DFT results

Q: What does r2SCAN give for an In atom (with a share of the trapped electrons; neighbours O at 2.04, 2.06, 2.17 and 2.36 Å; nearest metal Ga at 2.66 Å; 1.77 Å from the defect) at an O vacancy (charge 0; the missing O was bonded to 3 In and 1 Ga; nearest metals Ga at 1.6 Å, In at 1.8 Å, In at 2.4 Å, In at 2.7 Å and In at 3.4 Å) in amorphous InGaZnO_x (In/Ga/Zn molar ratio 3/1/1) (remark: not checked against measurements; a learned potential made the glass; with the core hole its sign may differ)?
A: The initial-state indium 1s core-electron binding energy minus its mean value in the film without defects is 0.18 eV and the initial-state chemical shift of the In 1s XPS binding energy from the same atom's defect-free value is -0.07 eV.

Task: estimate the DLPNO-CCSD(T)/CBS//B3LYP-D4 plus ωB97M-V/SMD solvation with no outer waters result for the displacement of one H2O from [Ga(C2H3O2)(H2O)5]²⁺(aq) by C2H3O2⁻(aq) to form [Ga(C2H3O2)2(H2O)4]⁺(aq) (ligand, in any protonation state: acetate) (remark: the same calculation in ωB97M-V/SMD missed its lab check; the method's mean absolute error on like measurements is 9.5 log units).
Answer: log K for binding at 25 °C 12.5

Task: estimate the PBEsol on HSE06 geometries result for a vacant oxygen site (VO) in C-type yttrium(III) oxide (charge +1, spin 1/2, about C1 symmetry, nucleus: O with 4 Y at 2.21 to 2.37 Å, 2.21 Å from the atom with the most spin).
Answer: isotropic hyperfine interaction with the oxygen-17 nucleus -10.9 MHz, axial component of the ¹⁷O hyperfine tensor, (A∥ − A_iso)/2 -2.84 MHz, oxygen-17 quadrupole coupling constant (QCC) 0.82 MHz and atomic spin population (Voronoi partitioning) 0.048 electrons

Q: What does LDA on r²SCAN+rVV10 geometries give for B substituting for Ga at the 180° domain wall on (21-30) in wurtzite GaN (IDB* wall with one kink per 2.5 unit cells, moving by kink propagation, q = 0, wall area per defect 87 Å²) (remark: not checked against measurements)?
A: The energy barrier for the domain wall to step through the defect in the easier direction is 1.107 eV, the Eb (wall step through the defect, harder direction) is 1.108 eV, the overall barrier to wall passage through the defect, lower-barrier direction is 1.395 eV, the overall DW propagation barrier across the defect site (harder direction) is 1.395 eV and the DW migration barrier, defect-free, same wall area is 1.146 eV.

Q: What does LAK give for interstitial O in a stack of orthorhombic Hf0.5Zr0.5O2 between TiN(111) electrodes (separation of 1.2 Å from the electrode's top atomic plane facing interface 2, areal concentration 6.3×10¹³ cm⁻²) (remark: one site in one model; the oxide holds a little charge at the Fermi level; only its sign was checked against measurements)?
A: The change in n-type Schottky barrier height, ΔSBH_n (positive with rising EWF) is -0.02 eV.

Q: What does transition-state theory on rev-vdW-DF2//r²SCAN+rVV10 give for tetrakis(tert-butoxo)hafnium adsorbed on a full inhibitor layer of ethanol (bound by EtOH → C2H5O* + ½ H2; 4.7 per nm²), less one molecule per cell, on bare Cu(111) (1.48 nm² cell, gas at 10 Pa) (remark: not checked against measurements; with estimated vibrations)?
A: The log10(equilibrium coverage) of the molecularly adsorbed species at 250 °C, as a fraction of sites and with reactions neglected is -10.5.

Q: What does detailed balance with unit sticking on optB88-vdW//rev-vdW-DF2 give for CH3I* on Mo(321) (remark: the same calculation in rev-vdW-DF2 missed its lab check on binding energies)?
A: The log10 of the desorption rate constant in s⁻¹ at 200 °C is 1.7, the log10 of the desorption rate constant in s⁻¹ at 300 °C is 4.0 and the log10 of the desorption rate constant in s⁻¹ at 400 °C is 5.6.

Q: What does r²SCAN + Boltzmann transport with a constant mean free path give for B6BaNi12 (space group R-3m, rhombohedral) (at the r2SCAN equilibrium geometry) (remark: not checked against measurements)?
A: The transverse Lorentz-force magnetoresistance Δρ/ρ (mean over three axes, B × MFP = 100 T nm) is 2.5 %, the transverse Lorentz-force magnetoresistance Δρ/ρ (mean over three axes, B × MFP = 1000 T nm) is 49 %, the three-axis-averaged longitudinal orbital magnetoresistance at Bλ = 100 T·nm is 1.1 % and the three-axis-averaged longitudinal orbital magnetoresistance at Bλ = 1000 T·nm is 20 %.

Q: What does r²SCAN with HSE06 band edges give for interstitial nitrogen (N_{i}) in α-aluminum trifluoride (space group R-3c, rhombohedral) (remark: a lower state may be missing; the guest may have taken a host atom's site; a further charge may be stable; the carriers may be the host's own; a charge may not be stable)?
A: The highest thermodynamically stable charge state is 3 e.

Q: What does rev-vdW-DF2//r²SCAN+rVV10 give for the etch step (*O)SiF3 + HF(g) + HF(g) → *OH + HF(g) + SiF4(g) (HF breaking the last Si-O back bond, with a second HF as the proton's relay; once the site has reacted with 1 HF) on α-quartz SiO2(0001) with 9.7 F per nm² (1.44 nm² cell) (remark: r2SCAN+rVV10 missed its lab check on barriers; a higher saddle may lie on the way; a lower adsorbed state, with the proton already passed, may exist; the saddle covers only a later part of the step)?
A: The energy barrier from the adsorbed reactants to the transition state is 1.39 eV.

Task: estimate the r²SCAN+rVV10//rev-vdW-DF2 result for the ligand-elimination step RhH* + H* → Rh* + H2* on Rh(111) (remark: this method puts whole depositions too far uphill; the slab's lower magnetic state isn't used).
Answer: reaction energy with each species adsorbed separately 0.66 eV

Task: estimate the transition-state theory on r²SCAN+rVV10 result for H2 adsorbed on hydroxylated monoclinic ZrO2(-111), with 4.5 bridging OH per nm², carrying the product of O-H* + MoO2Cl2 → O-MoO2Cl* + HCl (1.33 nm² cell) (remark: not checked against measurements; the precursor's own reaction is doubtful).
Answer: log10 k_des (k_des in s⁻¹) for desorption of the intact molecule at 150 °C 12.9

Task: estimate the HSE06 + transition-state theory with a kT/h prefactor result for a Si dangling bond (backed by two C and one N) near the interface of nitrided SiO2 on 4H-SiC(11-20) (0.6 Å into the 4H-SiC from interface 1, total charge 0, reaction: Si-H + HF → Si-F + H2) (remark: one path at one site in one model; an end point may not be fully relaxed; the products have a lower arrangement; not checked against measurements).
Answer: log10 of the ZPE-corrected reverse rate constant in s⁻¹ at 125 °C -9.5 and log10 of the ZPE-corrected reverse rate constant in s⁻¹ at 400 °C -0.1

Task: estimate the B2GP-PLYP-D3(BJ)//ωB97X-D3(BJ) result for dissociative ionization of gas-phase WF2Cl3 by electron impact to give WFCl3⁺ + F + 2e⁻ (remark: not checked against measurements).
Answer: thermodynamic threshold (T = 0 K) 12.69 eV

Task: estimate the r2SCAN result for an O atom (of a hydroxyl; neighbours Zn at 1.97 Å (which has 4 O), In at 2.19 Å (5 O), In at 2.43 Å (4 O); H at 0.981 Å; 0.98 Å from the defect) at interstitial H (charge -1; as a hydroxyl; nearest metals Zn at 2.4 Å, In at 2.5 Å, In at 2.5 Å, In at 2.6 Å and Ga at 2.9 Å) in amorphous InGaZnO4 of low density (5.53 g/cm³) (remark: not checked against measurements; a learned potential made the glass; it may ionize in a larger cell; metals trap two of the electrons, and in HSE06 such forms are almost never as stable as charge +1; without the cell's charged background, about 0.2 eV higher per unit of positive charge; with the core hole its sign may differ).
Answer: initial-state oxygen 1s core-electron binding energy minus its mean value in the film without defects 0.89 eV and initial-state chemical shift of the O 1s XPS binding energy from the same atom's defect-free value 0.98 eV

Q: What does HSE06 on r²SCAN geometries give for a Zn atom (bonded to 4 O at 1.89 to 1.98 Å) in amorphous InGaZnO_x (In/Ga/Zn molar ratio 2/2/1) (quenched sample no. 1, free of defects) (remark: such values missed their lab check; a learned potential made the glass)?
A: The nuclear quadrupole coupling constant C_Q of ⁶⁷Zn is 11.0 MHz.